DFT results

compound; case; method; remark; Ea,app (from the gas-phase reactant) [eV]
surface reaction SiH(CH3)3_ads → Si(CH3)3_ads + H_ads on single-crystal Mo(110); -; RPBE//rev-vdW-DF2; "the path may rise further; it probably has a faster way to split; only an estimate, as no saddle converged"; 0.76
reaction Ru(cymene)(chd)* → Ru(cyclo[C(CH(CH3)2)CHCHC(CH2)CHCH])(chd)* + H* on Ru(0001) precovered with 10.1 H per nm²; 1.59 nm² cell, chd: 1,3-cyclohexadiene, cymene: p-cymene; rev-vdW-DF2; "this method missed its lab check on clean surfaces' barriers; the search may have missed a lower arrangement of the layer; any barrier to entering the layer is left out"; -1.04